Calculated properties

formula  space group  system  theory  remark  core-level As 3d binding-energy shift (relative to the perfect crystal) [eV]  initial-state part of the As 3d shift (relative to the perfect crystal) [eV]  final-state (screening) part of the As 3d shift (relative to the perfect crystal) [eV]
zinc-blende GaAs  F-43m, #216  N-on-As substitution adjacent to antisite As on the Ga sublattice, charge 0, atom: As with 3 As at 2.49 Å and 1 N at 3.00 Å, part of the defect  r2SCAN ΔSCF  such values missed their lab check; one k-point can split like atoms by about 0.3 eV  1.01  1.07  -0.06